1. amorphous phase of In-Ga-Zn-O with 1:3:6 cation stoichiometry, O atom (neighbours Zn at 1.97 Å (which has 4 O), Zn at 2.04 Å (4 O), In at 2.09 Å (5 O), In at 2.33 Å (6 O); 2.45 Å from the defect) at an O vacancy (charge 0; the missing O was bonded to 1 Ga and 3 Zn; nearest metals Ga at 1.4 Å, Zn at 1.7 Å, Zn at 1.8 Å, Zn at 2.5 Å and Zn at 3.5 Å), broadened by 1 eV, energy scale aligned to the experimental peak of ZnO: r²SCAN with a full core hole (remark: such values missed their lab check; a learned potential made the glass) onset of the O K-edge absorption (where the cross-section reaches 0.25 Mb) 531.57 eV, centroid of the O K-edge absorption (over 528 to 548 eV) 538.46 eV, peak energy of the O K-edge absorption (1st of 3 peaks) 533.3 eV, peak energy of the O K-edge absorption (2nd of 3 peaks) 538.8 eV, peak energy of the O K-edge absorption (3rd of 3 peaks) 541.4 eV
2. NiSi2 (Fm-3m), vacancy-mediated migration of scandium, Sc substituting for Ni together with an Ni vacancy as the initial state, whose lowest-energy solute-vacancy complex places Sc on an Si site: r²SCAN magnetic moment of Sc (at the transition state) 0 μB, relaxation volume (at the transition state) 16.5 Å³, shortest Sc-Si distance (at the transition state) 2.46 Å, shortest Sc-Ni distance (at the transition state) 2.70 Å
3. otherwise H-passivated C(111) diamond surface, reaction BH3(g) → BH2* + H* (dissociative adsorption) at two neighbouring top atoms (bare C and bare C), 0.88 nm² surface cell: r²SCAN+rVV10 (remark: not checked against measurements; a structure isn't fully relaxed; its electronic state is in doubt) reaction energy (from the separated reactants to the product) -3.77 eV
4. wurtzite AlN (P63mc), Tc on Al's site, charge +1, spin 1/2, about Cs symmetry, nucleus: Al with 4 N at 1.87 to 1.91 Å, 3.16 Å from the atom with the most spin, mean of 2 alike: r²SCAN on HSE06 geometries quadrupole coupling eQVzz/h of ²⁷Al 3.80 MHz, net spin on the atom (in its Voronoi cell) 0.006 electrons
5. gaseous SiH3(OEt), name: ethoxysilane: G0W0@ωB97X-D3(BJ)//ωB97X-D3(BJ) (remark: not checked against measurements) binding energy of occupied level 10 (counted from the highest, with levels of like energy grouped) 20.8 eV, binding energy of occupied level 11 (counted from the highest, with levels of like energy grouped) 24.5 eV, binding energy of occupied level 12 (counted from the highest, with levels of like energy grouped) 31.3 eV
6. a-In-Zn-O (cation ratio In:Zn = 1:3), Zn atom (with a share of the trapped electrons; neighbours O at 1.94 and 2.10 Å; H at 1.89 Å; nearest metal Zn at 2.47 Å; 1.53 Å from the defect) at an O vacancy holding one H (charge -1; as H on metal; the missing O was bonded to 1 In and 3 Zn; nearest metals Zn at 1.5 Å, Zn at 1.9 Å, In at 2.2 Å, Zn at 2.7 Å and Zn at 2.9 Å): r²SCAN (remark: not checked against measurements; a learned potential made the glass; it may ionize in a larger cell; metals trap two of the electrons, and in HSE06 such forms are almost never as stable as charge +1; without the cell's charged background, about 0.2 eV higher per unit of positive charge; with the core hole its sign may differ) initial-state Zn 1s binding-energy shift (relative to its element's mean in the defect-free film) 1.16 eV, initial-state Zn 1s binding-energy shift (relative to the same atom without the defect) 0.78 eV
7. gas-phase ion-pair formation e⁻ + HfCp(OH)2 → HfCp(OH)⁺ + OH⁻ + e⁻: CCSD(T)//ωB97X-D3(BJ) (remark: not checked against measurements) thermochemical threshold energy at 0 K 9.85 eV
8. Sn-doped SrHfO3 perovskite (6 Sn replacing Hf per 8 f.u.), one stress-free quasi-random supercell, space group: P-1, pseudocubic axes: a ≤ b ≤ c, single domain, temperature: 0 K, strain: fixed: GGA-PBEsol (remark: not checked against measurements) permittivity between fields of ±1 MV/cm (along a) 19.7, polarization induced by 1 MV/cm (along a) 1.66 μC/cm², energy density stored at 1 MV/cm (along a) 0.83 J/cm³
9. F occupying the oxygen site in amorphous 2:1:3 In-Ga-Zn oxide, averaged over sites: HISS (remark: a learned potential made the glass; not checked against measurements; a lower hop is often missed; one hop doesn't show how mobile it is) lowest single-hop barrier (charge +1, F moves to another place) 1.84 eV
10. corundum (Al2O3), La_{Al}–Zr_{Al} pair, charge -1, spin 1, about C1 symmetry, nucleus: O with 2 Al at 1.72 to 1.80 Å, 1 Zr at 2.13 Å and 1 La at 2.16 Å, 2.13 Å from the atom with the most spin: HSE net p spin on the atom (in its PAW sphere) -0.001 electrons
11. hydroxylated monoclinic HfO2(001), with 7.6 bridging OH per nm², then modified (added HF: 0.9 per nm²), recoil ejection of HfF from the surface, T = 0 K, supercell area 1.06 nm², outward normal recoil of the whole HfF species, with its Hf atom 1.90 Å deeper than the topmost atom and 6 Hf–O bonds to the surface: r²SCAN mean length of its Hf-O bonds to the surface (before the kick) 2.17 Å, Hf-F bond length within the group (before the kick) 1.99 Å, total Bader charge of the group (before the kick) 1.91 e, Bader charge of the kicked Hf (before the kick) 2.67 e, mean Bader charge of the O bonded to it (before the kick) -1.31 e
12. amorphous In-Ga oxide (In:Ga = 1:2), Ga atom (bonded to 5 O; 2.97 Å from the defect) at interstitial H (charge +1; as a hydroxyl; nearest metals Ga at 2.4 Å, Ga at 2.4 Å, Ga at 3.0 Å, Ga at 3.1 Å and In at 3.4 Å): HSE06 on r²SCAN geometries (remark: such values missed their lab check; a learned potential made the glass) quadrupole coupling C_Q of ⁷¹Ga 14.5 MHz
13. wurtzite GaN (P63mc), Ca on Ga's site next to P on N's site, charge 0, C3v symmetry, local vibrational mode: the highest of 2, 2-fold degenerate, in a phonon gap: PBEsol at r²SCAN's lattice (remark: its lab check passed, but had no case like this) harmonic wavenumber 449 cm-1
14. bare Ru(0001) surface, band of the antisymmetric C-H stretch of CH2 bonded to C and three Ru (one mode per cell) at the reacting site after the step ZnEt* → Zn* + Et* (earlier: ZnEt2 dissociates at its bond to Et), cell area 1.0 nm²: rev-vdW-DF2 (remark: not checked against measurements; the product may have lower forms) infrared intensity (per cell, field normal to the surface) 0.0 km/mol
15. loss of one O atom from adsorbed CHC(O)O to the Ir(100) surface, leaving CHCO* and O*: harmonic transition-state theory on optB88-vdW//rev-vdW-DF2 (remark: the same calculation in rev-vdW-DF2 missed its lab check on barriers; no saddle was found on the path) log10 of the forward rate constant in s⁻¹ (200 °C) 9.0, log10 of the forward rate constant in s⁻¹ (300 °C) 10.0, log10 of the forward rate constant in s⁻¹ (400 °C) 10.8, log10 of the backward rate constant in s⁻¹ (300 °C, per site at unit coverages) 9.8
16. bare Ti(0001), C atom (in C4H10NSi; bonded to 2 H and Si, and to 3 Ti of the surface) of reacted SiMe2(NMe2)2 (split into C4H10NSi (on Ti), 2 × H (on Ti) and C2H6N (on Ti)), coverage 0.84 per nm²: PBEsol ΔSCF on r²SCAN+rVV10 geometries (remark: not checked against measurements; other products may be lower) core-level C 1s binding-energy shift (relative to C bonded to 3 H and Si in gaseous SiMe2(NMe2)2, after adding the adsorbate-free surface's work function) -1.26 eV
17. Rh interstitial in a-ZrO2, in charge state +2, EF = (E_VBM + E_CBM)/2, averaged over the most favourable site per cell: r²SCAN+rVV10 on r²SCAN geometries (remark: not checked against measurements; a learned potential made the glass) solution energy (against bulk Rh) 1.41 eV, solution energy (against a free Rh atom) -4.38 eV
18. bixbyite Dy2O3, Au_{i}: G0W0@r²SCAN + r²SCAN relaxation energies (remark: a lower state may be missing; spin-orbit coupling matters here, and is left out; less sure for a partly filled d or f shell; the carriers may be the host's own; an unsure finite-size correction; the host's gap may be too narrow; not converged with the cell's size; not checked against measurements) transition level above valence band (+3/+1) 1.06 eV
19. W2C (P-31m), O trapped at a vacancy of W, O next to 3 W and 1 C: r²SCAN shortest O-W distance 2.00 Å, shortest O-C distance 2.31 Å, distance of O from the nearest ideal W site (a vacated one) 1.45 Å
20. silicon (100)-(2×1) surface, dimer dangling bonds each saturated by one H, reaction Si-H* + VOCl3 → Si-VOCl2* + HCl (ligand exchange on a hydrogen-ended surface), 1.18 nm² surface cell: rev-vdW-DF2//r²SCAN+rVV10 (remark: not checked against measurements; includes a rearrangement after desorption) desorption energy of the gaseous product -0.24 eV
21. dissociation of adsorbed MoOCl4 into adsorbed MoCl4 and O on H-covered, Si-terminated tetragonal MoSi2(112) (7.3 H nm⁻²), surface cell area 1.24 nm²: optB88-vdW//rev-vdW-DF2 (remark: the same calculation in rev-vdW-DF2 missed its lab check on clean surfaces' barriers; the layer rearranges into a higher form than its reference, and a lower one may exist; the barrier may be too high, as the path starts above the reactants' lowest state; the surface itself rearranges) activation barrier from the adsorbed reactant 1.14 eV
22. Al3Ti (I4/mmm), V_Ti–He complex, He coordination: 12 Al, includes vacancy creation, reference states: gaseous He, pure element for removed Ti: PBEsol on rescaled r²SCAN geometries (remark: not checked against measurements) solution energy (without zero-point energy) 3.41 eV, solution energy (with zero-point energy from r2SCAN) 3.49 eV
23. Cu substituting for Co at the coincidence interface of B20 CoSi(001) with Ta-terminated WC-type TaN(0001), substituting for Co 1.8 Å from the interface plane, one solute atom per 1.54 nm², matched at 8:21 surface cells, rotated by 0°, TaN strained by -0.5% and -1.5%: r²SCAN (remark: not checked against measurements; an idealized interface, with no sites tried inside the TaN; r2SCAN probably overstates its magnetism; the host has moments that may be an artifact; the interface was relaxed in a higher electronic state) segregation energy from a substitutional site in bulk CoSi (negative if bound) -0.48 eV
24. (010) YF3, ligand transfer F* + BCl3 → Cl* + BFCl2, which hands Cl to a top Y atom (originally bonded to 8 F), 1.66 nm² surface cell: ωB97M-V//r²SCAN+rVV10 (remark: r2SCAN+rVV10 missed its lab check on barriers; a lower path may exist; a more strongly bound state lies off this path; the saddle may be that of another motion) overall barrier (largest rise from any state to a later one, desorption included) 0.48 eV